First-principles data

WC gives Sc3Ag2Ir (space group P-3m1) (remark: doubtful: it includes the strain energy of another functional's geometry) a ScIr–ScAg mixing energy (Pm-3m endmembers as reference) of -7.706 meV/atom.